Calculated properties

HSE06 on r²SCAN geometries run on amorphous InGaZnO4 (cooled at 270 K/ps), Ga atom (bonded to 4 O at 1.82 to 1.90 Å), defect-free, quenched sample 4 (remark: such values missed their lab check; a learned potential made the glass) finished: C_Q(⁷¹Ga) = -18.1 MHz